Calculated properties

Q: What does SCAN give for FeGa₃ [P4₂/mnm, #136]?
A: The theoretical direct gap E_g,dir is 0.914 eV.